First-principles data

amorphous SiO₂ surface bearing 4.1 OH groups per nm², inhibitor layer of benzaldehyde (bound by benzaldehyde + H* → C7H7O*), cell footprint 1.45 nm² by HSE06-D3(BJ)//r2SCAN+rVV10 (remark: r2SCAN+rVV10 missed its lab check on layers' densities and losses; one patch of a glass that a learned potential made; the slab has a lower form; this layer may not form) => θ_sat, until sites run out or further molecules gain over 0.5 eV less than the first 1.4 molecules per nm²